DFT results

Within DFT (r2SCAN), Zr2Ru6B [Fm-3m] is found to have a permittivity at 633 nm (ε1) of 5.6 and a permittivity at 633 nm (ε2) of 22.
La2FeGa6 [Fm-3m] was studied in r2SCAN + spin-orbit coupling, where its spin magnetisation equals 0.16 T.
Within DFT (r2SCAN), NaAlTi3O8 [Cm] is found to have a distance to the next valence band of 0.19 eV.
Within DFT (r2SCAN), YMgAu4Al2 [R-3m, no. 166] is found to have a states at the Fermi level of 0.36 per eV per atom.